1. hexagonal Tl3BO3 (P63/m, No. 176), Zn substitutional on B, substituted fraction x = 1/4: HSE06 theoretical widest gap near the Fermi level 1.292 eV, theoretical gap between filled and empty levels 0.000 eV
2. orthorhombic InAl2BP4 (Amm2, No. 38), Ge substitutional on B, substituted fraction x = 1/4: r2SCAN+D3(BJ)-ATM theoretical widest gap near the Fermi level 0.355 eV, theoretical gap between filled and empty levels 0.000 eV